DFT results

DFT-HSE06 predicts that InBeCuS3 [Cc] has a calculated min. direct gap of 2.03 eV.
r²SCAN+rVV10 predicts that Hg3Cs2Te4 [Pnma] (remark: the crystal is unstable) has a −ΔE_rxn for O2 uptake of 4.26 eV per molecule.
DFT-r2SCAN gives CdRbFr2F5 [P4/mmm] a formation energy of -2.73 eV per atom.
r²SCAN+rVV10 predicts that Mg2BaSb2 [P-3m1] has a crystallographic density D_x of 4.44 g/cm3, an E_compound − E_competing phases of -112 meV per atom and a cohesive energy per atom of 3.25 eV per atom. When it is measured, the density is 4.47 g/cm³ (Al2CaSi2 type, X-ray density).